With HSE06 on r2SCAN geometries, we obtain for an In atom (bonded to 4 O and 1 H; to 5 O without the defect; 1.96 Å from the defect) at an O vacancy holding two H (charge +2; as one H on metal and a hydroxyl; the missing O was bonded to 1 In, 1 Ga and 1 Zn; nearest metals In at 2.0 Å, Ga at 2.0 Å, Zn at 2.5 Å, Zn at 2.9 Å and Ga at 2.9 Å) in a-InGaZnO4 (cooling rate 3 K/ps) (remark: such values missed their lab check, which had only other elements; a learned potential made the glass) a quadrupole coupling C_Q of ¹¹⁵In of -230 MHz.